| crystal | symmetry | case | theory | remark | result |
|---|---|---|---|---|---|
| TiO(SO$_4$)·H$_2$O | P2$_1$2$_1$2$_1$ | (001) face, top layer O, then OH | r2SCAN | - | calculated band gap energy at the crystal face 3.06 eV |
| h-BN | P63/mmc | B on N's site | HSE06 | shallow levels aren't counted | minimum stable charge -2 e |
| quartz-type germanium(IV) oxide | - | (Al$_\text{Ge}$ + Y$_\text{Ge}$) complex | HSE06 | Al_Ge–Y_Ge can rearrange into a lower defect; Y_Ge can rearrange into a lower defect | binding energy (Fermi energy at mid-gap, energy released on pairing) -0.46 eV; binding energy (Fermi energy at the conduction band edge, energy released on pairing) -0.84 eV; binding energy (neutral defects, energy released on pairing) 1.81 eV |
| cubic yttrium sesquioxide | - | (Ge$_\text{Y}$ + V$_\text{Y}$) complex | HSE06 | - | binding energy (Fermi energy at mid-gap, energy released on pairing) 1.28 eV |
| yttrium cyanamide (Y$_2$(CN$_2$)$_3$) | C2/m | Ca$_\text{Y}$ | r2SCAN with HSE06 band edges | further charges may be stable | E$_{ZPL}$ (electron capture, initial charge 0) 2.66 eV; d$_{FC}$ (electron capture, initial charge state 0) 0.61 eV; mean phonon energy E$_{ph}$ for capture of an electron by the 0 charge state 52 meV; lower limit on the Huang–Rhys factor for electron capture by a center of charge 0 11.6; classical barrier height E$_b$ for radiationless electron capture at defect charge 0 1.73 eV; luminescence band maximum for radiative capture of an electron by the defect with charge 0 2.05 eV |
| bixbyite diindium trioxide | Ia-3 | (Ge$_\text{In}$ + Mo$_\text{In}$) complex | r2SCAN | - | ε(4+/3+) − E$_v$ 0.84 eV |
| Ba$_5$Bi$_2$O$_{11}$ | C2 | - | r2SCAN | - | volume 17.3 Å³/atom |
| PtMg$_2$Ca | Pnma | (010) face, top layer Mg, then CaPt | r2SCAN | - | direction-averaged surface stress (tensile positive) 1.0 N/m |